DFT results

Compound, Space group, Case, Theory, Remark, Result
Sc3In2GaN6, P3m1, +3.38% shear strain between [1-100] and [0001], DFT (PBEsol), doubtful, mean high-frequency relative permittivity 6.899; direction-averaged n(0) 2.627
InAl2As3, Pmn21, -, DFT (PBEsol), doubtful, mean high-frequency relative permittivity 11.17; direction-averaged n(0) 3.343
zinc antimony nitride (Zn2SbN3), Cmc21, on the lattice of Zn2PN3, r2SCAN meta-GGA, doubtful, mean high-frequency relative permittivity 6.398; direction-averaged n(0) 2.529
CsRbCaCl4, I4mm, +2.4% biaxial strain in the (001) plane, r2SCAN meta-GGA, -, mean high-frequency relative permittivity 2.369; direction-averaged n(0) 1.539; birefringence n_∥ − n_⊥ relative to the optic axis 0.005
BeMg2O3, Imm2, -, DFT-LDA, -, mean high-frequency relative permittivity 3.075; direction-averaged n(0) 1.754
CsK3H4O4, P1, -, r2SCAN meta-GGA, -, mean high-frequency relative permittivity 2.475; direction-averaged n(0) 1.573
LiCa4B3N6, Im-3m, on the lattice of LiSr4B3N6, DFT (PBEsol), -, mean high-frequency relative permittivity 4.315; direction-averaged n(0) 2.077; birefringence n_∥ − n_⊥ relative to the optic axis 0.000
Cs2GeCl2Br2, I4/mmm, -, DFT (PBEsol), doubtful: two programs disagree under PBEsol, mean high-frequency relative permittivity 4.374; direction-averaged n(0) 2.091